DFT results

Formula & Symmetry & Case & Method & Remark & Smallest-magnitude principal value of the ²⁷Al hyperfine tensor [MHz] & Intermediate-magnitude principal component of A(²⁷Al) [MHz] & Aluminum-27 A-tensor principal value with the largest magnitude [MHz] \\
\hline
wurtzite AlN & P6$_3$mc, hexagonal & Ga$_{Al}$-Ge$_{Al}$ complex, charge 0, spin 1/2, about Cs symmetry, nucleus: Al with 4 N at 1.86 to 1.89 Å, 3.19 Å from the atom with the most spin & DFT-HSE06 & this charge is never the stable one; the isotropic part lacks core polarization & 19.4 & 19.6 & 25.7 \\